DFT results

We ran DFT (r2SCAN) on an O atom (bonded to 1 Ga and 3 Zn; 2.94 Å from the defect) at interstitial H (charge -1; as H on metal; nearest metals Zn at 1.8 Å, Zn at 2.0 Å, Ga at 2.0 Å, Ga at 2.8 Å and Zn at 3.1 Å) in InGaZnO4 quenched into the amorphous state at 3 K ps⁻¹ (remark: not checked against measurements; a learned potential made the glass; usually not the lowest form at this charge; without the cell's charged background, about 0.2 eV higher per unit of positive charge; with the core hole its sign may differ) and found that its initial-state O 1s binding-energy shift (relative to its element's mean in the defect-free film) is 0.18 eV and its initial-state O 1s binding-energy shift (relative to the same atom without the defect) is -0.18 eV.